Calculated properties

1. rhombohedral Y14N9S5 (R-3m): r2SCAN, from the optical spectrum plasma frequency of the Drude term 3.87 eV
2. hexagonal Ru3W (P-6m2): r2SCAN, from the optical spectrum plasma frequency of the Drude term 6.99 eV
3. orthorhombic Zr2MgN3 (Immm): r2SCAN+rVV10, from the optical spectrum plasma frequency of the Drude term 5.10 eV
4. trigonal Y3N2S (P-3m1): r2SCAN, from the optical spectrum plasma frequency of the Drude term 3.91 eV
5. trigonal Ir2MgO6 (P321): r2SCAN, from the optical spectrum plasma frequency of the Drude term 0.97 eV
6. Tb2PS (R-3m): r2SCAN, from the optical spectrum plasma frequency of the Drude term 5.29 eV
7. Na4Li2GeSbS2 (Pm): r2SCAN, from the optical spectrum plasma frequency of the Drude term 1.64 eV
8. orthorhombic Ga5Sc3 (Pnma): r2SCAN, from the optical spectrum plasma frequency of the Drude term 2.74 eV
9. orthorhombic La2LiGe6 (Amm2): r2SCAN, from the optical spectrum plasma frequency of the Drude term 3.80 eV
10. trigonal AlCu2O2 (P-3m1): r2SCAN, from the optical spectrum plasma frequency of the Drude term 2.51 eV
11. cubic CuSeS (P213): r2SCAN, from the optical spectrum plasma frequency of the Drude term 3.96 eV
12. trigonal Bi6Ba5O18 (P321): r2SCAN, from the optical spectrum plasma frequency of the Drude term 3.62 eV
13. MnFeAl4N6 (R3m): r2SCAN, from the optical spectrum plasma frequency of the Drude term 1.27 eV
14. trigonal Cu8H (P-3m1): r2SCAN, from the optical spectrum plasma frequency of the Drude term 8.01 eV
15. TiB4 (Immm), wavelength: 350, thickness: 10: PBEsol, from the optical spectrum plasma frequency of the Drude term 4.43 eV
16. Zr6S (F222), wavelength: 633, thickness: 10: r2SCAN, from the optical spectrum plasma frequency of the Drude term 1.06 eV
17. trigonal Al6PtPd2 (P-3m1): r2SCAN, from the optical spectrum plasma frequency of the Drude term 7.76 eV
18. tetragonal CuLaAsO (P4/nmm): r2SCAN, from the optical spectrum plasma frequency of the Drude term 3.33 eV
19. U2V2C3 (C2/m): r2SCAN, from the optical spectrum plasma frequency of the Drude term 2.06 eV
20. cubic Cd3Li (Pm-3m): r2SCAN, from the optical spectrum plasma frequency of the Drude term 8.47 eV
21. tetragonal Au2CaSi2 (I4/mmm): r2SCAN, from the optical spectrum plasma frequency of the Drude term 5.72 eV
22. monoclinic Ti5Sc2Ge2N10 (P2/m): r2SCAN+rVV10, from the optical spectrum plasma frequency of the Drude term 3.34 eV
23. orthorhombic W2YO6 (Pmc21): r2SCAN, from the optical spectrum plasma frequency of the Drude term 2.67 eV
24. LiNiSi (Pnma): r2SCAN, from the optical spectrum plasma frequency of the Drude term 4.79 eV
25. rhombohedral Al3Ca (R-3m): r2SCAN, from the optical spectrum plasma frequency of the Drude term 4.33 eV
26. VRuRh6Ir (Fmm2): r2SCAN, from the optical spectrum plasma frequency of the Drude term 4.95 eV
27. Rb3CuAu3 (Cmcm): r2SCAN, from the optical spectrum plasma frequency of the Drude term 3.36 eV
28. monoclinic Ir2RuNi2 (C2/m): r2SCAN+rVV10, from the optical spectrum plasma frequency of the Drude term 5.11 eV
29. Pr2ZnGe4 (Pnma): r2SCAN, from the optical spectrum plasma frequency of the Drude term 2.79 eV
30. orthorhombic Ir2RhNi2 (Cmcm): r2SCAN, from the optical spectrum plasma frequency of the Drude term 4.08 eV
31. orthorhombic Pd4Mg4LiGeSb3 (Pmm2): r2SCAN+rVV10, from the optical spectrum plasma frequency of the Drude term 3.28 eV
32. tetragonal InCu3S4 (I-42m): r2SCAN+rVV10, from the optical spectrum plasma frequency of the Drude term 3.67 eV